DFT results

[r²SCAN] LaIn5 [Immm]: ε2^inter(0.5 eV) = 90, ε2^inter(0.75 eV) = 78, ε2^inter(1 eV) = 68, ε2^inter(1.25 eV) = 54, ε2^inter(1.5 eV) = 42, ε2^inter(2 eV) = 26
[HSE] Na2LiMgH5 [Cmc21]: theoretical smallest direct gap = 3.79 eV, theoretical SOC-corrected band gap = 3.75 eV